Compound; Space group; Theory; Remark; Energy of mixing from GaAl3PAs3 and GaIn3PAs3 in the Pmm2 structure [meV/atom]
orthorhombic In₂AlGaPAs₃; Pmm2, no. 25; WC; doubtful: it includes the strain energy of another functional's geometry; 9.395